{"compound": "Cu2Fe3Al3", "space_group": "Immm", "method": "PBEsol+DMFT", "long-time d-shell moment in the paramagnet (maximum over sites) [μB]": 0.964, "instantaneous d-shell moment (maximum over sites) [μB]": 1.896, "quasiparticle mass enhancement": 2.017}
{"compound": "WAlO4", "space_group": "C2/m", "method": "DFT-HSE06", "calculated band gap [eV]": 2.37}
{"compound": "ScPoBr", "space_group": "Pmmn", "system": "neutral polonium-on-scandium antisite (Po_Sc), calculated in a cell of 24 atoms", "method": "HSE06+D3(BJ)", "calculated largest energy gap near the Fermi level [eV]": 0.217, "calculated energy separation between the highest filled and lowest empty states [eV]": 0.217, "highest spin magnetic moment among all atomic sites [μB]": 0.365}
{"compound": "Mg2MnCl6", "system": "S substituting for Cl (next to 1 Mg and 2 Mn) in a sheet, 1 in 18", "method": "DFT-PBEsol", "ΔE_sub [eV]": 1.71}
{"compound": "reidite (ZrSiO4)", "space_group": "I41/a", "system": "As substituting for Si, 1 in 4", "measured": "undoped ZrSiO4 (phase not stated): band gap 6.5 eV (approximate)", "method": "DFT-HSE06", "calculated largest energy gap near the Fermi level [eV]": 2.595, "calculated energy separation between the highest filled and lowest empty states [eV]": 1.714, "total spin moment ms of the cell [μB]": 1, "highest spin magnetic moment among all atomic sites [μB]": 0.190}
{"compound": "CrRh3", "space_group": "I4/mmm", "method": "DFT-PBEsol", "calculated band gap [eV]": 0.00}
{"compound": "CaIr4Si2", "space_group": "P4_2/mnm", "system": "neutral iridium vacancy (V_Ir), 28-atom supercell, referenced to the pure elements", "method": "DFT-HSE06", "remark": "doubtful: it includes the strain energy of another functional's geometry", "formation energy E_f [eV]": 2.34}
{"compound": "Ca2AsH", "space_group": "Cmcm", "method": "DD-r2SCANH", "calculated largest energy gap near the Fermi level [eV]": 2.131, "calculated energy separation between the highest filled and lowest empty states [eV]": 2.131}
{"compound": "LaCrS3 (001)", "space_group": "Pnma", "system": "t_film = 13.0 Å", "method": "PBEsol+DMFT", "long-time d-shell moment in the paramagnet (maximum over sites) [μB]": 3.139, "instantaneous d-shell moment (maximum over sites) [μB]": 3.347}
{"compound": "Ga2AlN2P", "space_group": "P6_3mc", "method": "PET-MAD-S 1.6 (machine-learned potential)", "bulk modulus [GPa]": 142}
{"compound": "palladium monotelluride (11-20)", "space_group": "R3m", "system": "t_film = 5.5 Å", "method": "DFT-PBEsol", "electronic density of states near the Fermi level (within about 0.2 eV) [states/eV per atom]": 0.521}
{"compound": "Rb2AgFeF6", "space_group": "Fm-3m", "method": "PBEsol+SOC", "remark": "not the ground state", "highest spin magnetic moment among all atomic sites [μB]": 4.093, "highest atom-resolved orbital moment mL in absolute value [μB]": 0.012}
{"compound": "L10 NiFe", "space_group": "P4/mmm", "measured": "Fe0.5Ni0.5 (alloy, Fm-3m): ordered moment 2.6 μB (for Fe, neutron diffraction and magnetometry)", "method": "DFT-PBEsol", "electronic density of states near the Fermi level (within about 0.4 eV) [states/eV per atom]": 0.839, "spin polarization near the Fermi level [%]": -20.40, "highest spin magnetic moment among all atomic sites [μB]": 2.574}
{"compound": "TiV8Mo3", "space_group": "P3m1", "system": "substitutional tantalum on the vanadium site (Ta_V) (site 1 of 4), 1/24 substitution", "method": "DFT-HSE06", "ΔE_sub [eV]": 0.65}
{"compound": "VW4Si3", "space_group": "I4/mcm", "system": "(101) surface, 10.7 Å film", "method": "r2SCAN+SOC", "workfunction [eV]": 4.53}
{"compound": "BaLaS2F", "space_group": "P4/nmm", "method": "DFT-HSE06", "calculated band gap [eV]": 1.33}
{"compound": "In4TeS3", "space_group": "Pm", "system": "neutral sulfur vacancy (V_S) (site 2 of 3), 32-atom supercell, referenced to the pure elements", "method": "TM", "remark": "doubtful: it includes the strain energy of another functional's geometry", "formation energy E_f [eV]": 2.62}
{"compound": "IrNi7GeSi7", "space_group": "Pm", "method": "DFT (LDA)", "electronic density of states near the Fermi level (within about 0.4 eV) [states/eV per atom]": 0.281}
{"compound": "Ag2ZnGeSe4", "space_group": "C2", "method": "DFT-HSE06", "calculated band gap [eV]": 1.31}
{"compound": "Cd7S5Se2", "space_group": "I-4m2", "system": "neutral cadmium vacancy (V_Cd) (site 1 of 4), 28-atom supercell, referenced to the pure elements", "method": "r2SCAN+D3(BJ)", "remark": "doubtful: it includes the strain energy of another functional's geometry", "formation energy E_f [eV]": 4.35}
{"compound": "Ge3SiC4", "space_group": "P-6m2", "system": "neutral silicon vacancy (V_Si), 32-atom supercell, referenced to the pure elements", "method": "HSE06+D3(BJ)", "remark": "doubtful: it includes the strain energy of another functional's geometry", "formation energy E_f [eV]": 8.25}
{"compound": "pyrite palladium pernitride (110)", "space_group": "Pa-3", "system": "t_film = 3.4 Å", "method": "DFT (LDA)", "remark": "doubtful: a label or description may not fit the structure that was computed", "workfunction [eV]": 4.95}
{"compound": "Mg4Se3S", "space_group": "P-43m", "method": "DFT-HSE06", "θD from elastic constants [K]": 281.7}
{"compound": "Ru2AgCuNi2", "space_group": "Pm", "method": "PET-OMat-S (machine-learned potential)", "average volume per atom [Å^3/atom]": 13.3}